DFT results

[DFT (r2SCAN)] CaCuGa2Pd [I-4m2, #119]: lattice constant a = 4.314 Å, lattice constant c = 9.891 Å, density = 6.306 g/cm³, mean distance to the nearest neighbour = 2.631 Å